Simulation summary

Compound  Symmetry  Theory  Remark  Result
In1 Sn1  Pmmn  SG4  doubtful  average Fermi velocity 9.594 10⁵ m/s
FrCsAgTlCl6  F-43m  rMGGAC  doubtful  mh* (harmonic average over directions) 0.700 m0
Cd2 Pb4 S1 Se5  C2/m  r²SCAN  doubtful  mean high-frequency relative permittivity 13.83; direction-averaged n(0) 3.719
B5 N4 Sb1  I-4  GGA-PBEsol  doubtful  effective mass of electrons 0.34 m0
Cu1 In1 Sn1  F-43m  DFT-LDA  -  formation energy 0.0 eV atom⁻¹
LaCl2Br  R-3m  HSE06+D3  -  lowest optical phonon frequency at Γ (imaginary shown as negative) 38.07 1/cm
Ga1 Ni2 Y2  Immm  r²SCAN  -  cell volume per atom 18 Å³/atom
As2 Ge1 Sn1  I-42d  optB86b-vdW  -  density of states N(E) averaged over approximately EF ± 0.2 eV 0.291 states/eV per atom